Simulation summary

1. PdAl2 (Fm-3m): PBEsol density of states within about 0.2 eV of the Fermi level 0.389 states/eV per atom, mean Fermi velocity 10.55 10⁵ m/s
2. InAl4P3As2 (R3m): PBE transverse speed of sound in a polycrystal 3.465 km/s, elastic Debye temperature 403.5 K
3. Zn2PI (R3m, no. 160), (11-20) surface, 4.0 Å thin film: revPBE electron affinity 2.9 eV
4. W4S3O5, neutral oxygen-site vacancy (VO) (site 3 of 4) in a sheet, 36-atom supercell: PBE (remark: doubtful) electron affinity 4.3 eV
5. CoNi (R-3m, no. 166), (11-20) surface, 4.9 Å thin film: PBEsol net moment 1.3 μB/atom
6. HfTiGe2Si2 (C2), (100) surface, 6.6 Å film: PBE density of states within about 0.2 eV of the Fermi level 0.598 states/eV per atom
7. CdSn5O6 (Pm, no. 6), two-dimensional structure, 2 monolayers: PBE+D3(BJ) cleavage energy 0.6 J/m2
8. Ni4As3Bi (Imm2, no. 44): r2SCAN density of states within about 0.2 eV of the Fermi level 0.402 states/eV per atom